Simulation summary

r2SCAN meta-GGA run on Hg3S2Se (Cmc21) finished: bulk elastic modulus = 55 GPa
DFT-LDA run on CuO4Sr2Zn (P4/mmm), +2% (001) biaxial strain finished: near-Fermi-level density of states (DOS, window half-width ≈ 0.2 eV) = 0.094 states/eV per atom